{"compound": "V_O defect in amorphous InGaZnO4 with a low density of 5.53 g/cm³", "method": "DD-PBE0 + transition-state theory with r2SCAN prefactors", "remark": "a learned potential made the glass; not checked against measurements", "standard deviation over samples of the activation energy of the defect's diffusivity (charge +2, 100 to 400 °C) [eV]": 0.19}
{"compound": "Σ61 (650)[001] symmetric tilt grain boundary in fcc Al", "method": "PBEsol", "remark": "the same calculation in r2SCAN missed its lab check", "grain boundary energy [J/m²]": 0.349}
{"compound": "interstitial O in amorphous In-Ga-Zn oxide (In:Ga:Zn = 3:2:1)", "system": "at a site where it rests at charge 0 as a peroxide ion, with O bonded to In at 2.10 Å, In at 2.12 Å, and O bonded to Zn at 2.18 Å, In at 2.21 Å", "method": "HSE06", "remark": "a learned potential made the glass; not checked against measurements, and a related check on crystals missed; a single hole may be bound too weakly; one site in one model; a lower form of another sort isn't counted", "effective correlation energy U [eV]": -0.88}
{"compound": "β-Si3N4", "space_group": "P63/m", "system": "nearest-neighbor C_{N}–V_{N} pair, charge -1, spin 1/2, on the N site with 3 Si at a mean 1.73 Å and the N site with 3 Si at a mean 1.74 Å, about Cs symmetry, nucleus: N with 3 Si at 1.72 to 1.75 Å, 1.75 Å from the atom with the most spin, mean of 2 alike", "method": "PBEsol on HSE06 geometries", "isotropic ¹⁴N hyperfine coupling a [MHz]": 12.2, "axial ¹⁴N hyperfine coupling b (A∥ = a + 2b) [MHz]": 1.75, "quadrupole coupling eQVzz/h of ¹⁴N [MHz]": -2.27, "net spin on the atom (in its Voronoi cell) [electrons]": 0.036}
{"compound": "alpha-Al2O3", "system": "nearest-neighbor Mg_{Al}–H_{i} pair, charge 0, C1 symmetry, local vibrational mode: the highest of 3, mainly a stretch of O-H", "method": "r2SCAN", "share of the mode's kinetic energy (on the defect's H)": 0.94, "share of the mode's kinetic energy (on an O 1.00 Å from the defect's H)": 0.06, "angle of the motion from the c axis (for the defect's H) [degrees]": 39}
{"compound": "shorted BaTiO3 FeCAP (P4mm phase, (001) orientation) with RuO2-terminated SrRuO3(001) on both sides", "system": "monodomain ferroelectric of 13 cation planes with BaO terminations, cubic-perovskite-type SrRuO3 epitaxially strained to it, atomically sharp interfaces", "method": "RPBE on r2SCAN+rVV10 geometries", "remark": "not checked against measurements; sensitive to spin; a band edge may be pinned at the Fermi level", "out-of-plane electric field in the film (negative if it opposes the polarization) [MV/cm]": -2.2}
{"compound": "N-N bond scission in adsorbed N2 to give 2 N* on Ru(10-15)", "method": "rev-vdW-DF2", "remark": "this method missed its lab check", "activation barrier from the adsorbed reactant [eV]": 0.57, "energy of the transition state relative to the gas-phase reactant [eV]": -0.48}
{"compound": "interstitial H in a stack of monoclinic HfO2(010) between TiN(001) electrodes", "system": "3.1 Å inside the electrode from interface 1, 9.4×10¹³ per cm²", "method": "HSE06", "remark": "one site in one model", "Bader charge of the H atom [e]": -0.38}
{"compound": "gas-phase reaction GaH2 → GaH + H", "method": "a collision-limit estimate on PBE0-D3(BJ)", "remark": "not checked against measurements", "log10 of an upper bound on the high-pressure rate constant in s⁻¹ (200 °C)": -3.3, "log10 of an upper bound on the high-pressure rate constant in s⁻¹ (300 °C)": 0.0, "log10 of an upper bound on the high-pressure rate constant in s⁻¹ (400 °C)": 2.3}
{"compound": "lutetium-doped wurtzite Al0.67Sc0.33N (16.7% of cation sites)", "system": "zero stress, single Al24Sc16Lu8N48 SQS, monodomain state", "method": "r2SCAN", "remark": "not checked against measurements", "piezoelectric constant e33 [C/m²]": 2.99, "piezoelectric constant e31 [C/m²]": -0.80, "piezoelectric constant e15 [C/m²]": -0.18, "piezoelectric constant e31,f of a clamped film [C/m²]": -3.29}
{"compound": "gaseous (diisopropylamino)silane (SiH3(NiPr2))", "system": "C atom (bonded to H, N and 2 C; one of 2 alike), isolated-molecule calculation", "method": "RPBE ΔSCF on r2SCAN+rVV10 geometries", "core-level C 1s binding energy (from the vacuum level, calibrated to one measured line) [eV]": 291.24, "core-level C 1s binding-energy shift (relative to C bonded to 4 H in gaseous CH4) [eV]": 0.40}
{"compound": "SiH(NMe2)3 adsorbed on bare rutile SnO2(110)", "system": "coverage 0.78 per nm², intact", "method": "r2SCAN+rVV10", "remark": "at best metastable, as a reacted form is lower in r2SCAN+rVV10", "shortest bond from adsorbate N to surface Sn [Å]": 2.40, "largest change in Si-N bond length on adsorption [Å]": 0.102, "largest change in C-N bond length on adsorption [Å]": 0.055, "largest change in Si-H bond length on adsorption [Å]": -0.037}